Calculated properties

crystal & case & method & remark & surface segregation energy from a substitutional site in bulk Nb, solute at its most stable site on either fracture surface (negative if bound) [eV] \\
\hline
Co at the Σ5 (310)[001] symmetric tilt grain boundary in bcc Nb & one solute atom per 0.86 nm² & r2SCAN & not checked against measurements; the two sides sheared, so it depends on the coverage & -0.14 \\